α-quartz SiO2 in P3221, oxygen monovacancy (V_{O}), charge -1, spin 1/2, about C1 symmetry, nucleus: O with 2 Si at 1.61 to 1.63 Å, 4.23 Å from the atom with the most spin by HSE (remark: a lower, rearranged state exists) → net p spin on the atom (in its PAW sphere) 0.003 electrons